Simulation summary

With RPBE ΔSCF on r²SCAN+rVV10 geometries, we obtain for a surface Co atom (bonded to H and 9 Co, and to N of the adsorbate; 0.2 Å above the adsorbate-free surface's top heavy atom) beside the adsorbed product of the step NH3 → NH2* + H* (NH3 dissociates at a bond to H) on bare (0001)-oriented cobalt surface (coverage 1.19 × 10¹⁴ cm⁻²) (remark: the product may have lower forms; about the mean of a spin-split line) a Co 2p3/2 core-level shift with respect to the substrate line of -0.08 eV.